Computed values

r2SCAN meta-GGA predicts that rhombohedral CsLi<sub>2</sub>Sb (R-3m, No. 166) has a harmonic average of the effective mass of holes over crystal directions of 0.357 m₀.

rVV10 predicts that monoclinic Li<sub>2</sub>ThSnSe<sub>4</sub> (P2/m, No. 10) (remark: doubtful) has a harmonic average of the effective mass of holes over crystal directions of 0.537 m₀.

r2SCAN meta-GGA predicts that orthorhombic KVBrCl<sub>5</sub> (Imm2, No. 44) has a harmonic average of the effective mass of holes over crystal directions of 1.357 m₀.

DFT (PBEsol) predicts that AlInO2 (I4mm) (remark: doubtful) has a harmonic average of the effective mass of holes over crystal directions of 0.766 m₀.

DFT (PBEsol) gives trigonal CsLiPdF<sub>6</sub> (P312, No. 149) (remark: doubtful) a harmonic average of the effective mass of holes over crystal directions of 5.622 m₀.

DFT (PBEsol) predicts that Bi2TeO6 (Ccce) has a harmonic average of the effective mass of holes over crystal directions of 1.750 m₀, a Hill-averaged shear modulus G<sub>H</sub> of 35.35 GPa, a polycrystalline Young's modulus (Hill) of 96.18 GPa, a polycrystalline Poisson's ratio ν (Hill average) of 0.360 and a longitudinal sound velocity v<sub>l</sub> (polycrystalline) of 4.416 km s⁻¹.

r2SCAN meta-GGA predicts that monoclinic LiC<sub>2</sub>Se<sub>2</sub> (C2/m, No. 12) has a harmonic average of the effective mass of holes over crystal directions of 0.555 m₀.

GAM gives CsAlSi (P-6m2) a harmonic average of the effective mass of holes over crystal directions of 0.630 m₀, a Hill-averaged shear modulus G<sub>H</sub> of 20.84 GPa, a polycrystalline Young's modulus (Hill) of 50.99 GPa, a single-crystal elastic constant C11 of 91.51 GPa and a single-crystal elastic constant C12 of 26.44 GPa.

r2SCAN+D4 predicts that HgZn3SeTe3 (Amm2) has a harmonic average of the effective mass of holes over crystal directions of 0.176 m₀.

r2SCAN meta-GGA predicts that rhombohedral ordered TlGaS<sub>1.5</sub>Se<sub>0.5</sub> (R3m, No. 160) has a harmonic average of the effective mass of holes over crystal directions of 0.176 m₀.

DFT (PBEsol) gives ScPdP (F-43m) a harmonic average of the effective mass of holes over crystal directions of 0.244 m₀, a Hill-averaged shear modulus G<sub>H</sub> of 43.75 GPa, a polycrystalline Young's modulus (Hill) of 118.1 GPa, a single-crystal elastic constant C11 of 164.9 GPa and a single-crystal elastic constant C12 of 114.4 GPa.

r2SCAN+D3(BJ) predicts that tetragonal RbMgH<sub>2</sub>F (P4/mmm, No. 123) has a harmonic average of the effective mass of holes over crystal directions of 0.678 m₀.

DFT (PBEsol) predicts that Li2LaGaO4 (I-42m) has a harmonic average of the effective mass of holes over crystal directions of 1.741 m₀, a Hill-averaged shear modulus G<sub>H</sub> of 49.91 GPa, a polycrystalline Young's modulus (Hill) of 131.0 GPa, a single-crystal elastic constant C11 of 236.9 GPa and a single-crystal elastic constant C12 of 78.15 GPa.

AM05 predicts that tetragonal CsInS<sub>2</sub> (I4/mcm, No. 140) has a harmonic average of the effective mass of holes over crystal directions of 0.786 m₀.

r2SCAN meta-GGA predicts that rhombohedral MgGa<sub>2</sub>As<sub>2</sub>O<sub>7</sub> (R32, No. 155) has a harmonic average of the effective mass of holes over crystal directions of 2.437 m₀.

LAK gives RaTe2 (C2/c) a harmonic average of the effective mass of holes over crystal directions of 1.150 m₀.

DFT (PBEsol) predicts that cubic ordered Cd<sub>2</sub>Sn<sub>0.5</sub>Si<sub>0.5</sub>O<sub>4</sub> (F-43m, No. 216) (remark: doubtful) has a harmonic average of the effective mass of holes over crystal directions of 1.275 m₀.

AM05 predicts that BaSr2Ca2Te5 (C2/m) has a harmonic average of the effective mass of holes over crystal directions of 0.333 m₀.

r2SCAN meta-GGA gives monoclinic Ba<sub>2</sub>YK<sub>5</sub>S<sub>6</sub> (C2/m, No. 12) a harmonic average of the effective mass of holes over crystal directions of 2.222 m₀, a Hill-averaged shear modulus G<sub>H</sub> of 6.61 GPa, a polycrystalline Young's modulus (Hill) of 17.64 GPa, a polycrystalline Poisson's ratio ν (Hill average) of 0.334 and a longitudinal sound velocity v<sub>l</sub> (polycrystalline) of 3.202 km s⁻¹.

PBEsol+D3 predicts that orthorhombic Ba<sub>3</sub>CdO<sub>4</sub> (Cmmm, No. 65) (remark: doubtful) has a harmonic average of the effective mass of holes over crystal directions of 0.884 m₀.

r2SCAN meta-GGA gives Mg3Zn3Se5Te (P3m1) a harmonic average of the effective mass of holes over crystal directions of 0.357 m₀.

WC predicts that rhombohedral AuIrS<sub>2</sub> (R-3m, No. 166) has a harmonic average of the effective mass of holes over crystal directions of 0.600 m₀.

DFT (PBEsol) predicts that triclinic LiAgPbSnS<sub>2</sub>Se<sub>2</sub> (P1, No. 1) has a harmonic average of the effective mass of holes over crystal directions of 0.634 m₀, a Hill-averaged shear modulus G<sub>H</sub> of 12.40 GPa, a polycrystalline Young's modulus (Hill) of 32.89 GPa, a frequency of the highest optical mode at Γ in the computed cell of 364.2 cm⁻¹, a formation energy referenced to the C2 phases of Li<sub>2</sub>PbSnS<sub>2</sub>Se<sub>2</sub> and Ag<sub>2</sub>PbSnS<sub>2</sub>Se<sub>2</sub> of 9.002 meV per atom and a polycrystalline Poisson's ratio ν (Hill average) of 0.326.

r2SCAN+D3(BJ) predicts that trigonal Ca<sub>2</sub>CdI<sub>6</sub> (P-31m, No. 162) has a harmonic average of the effective mass of holes over crystal directions of 0.750 m₀.